Simulation summary

| compound | space group | case | method | calculated HOMO-LUMO gap [eV] |
|---|---|---|---|---|
| Ca3MgO4 | Pmmm | neutral O vacancy (site 3 of 3), 32-atom cell | PBE0 | 3.056 |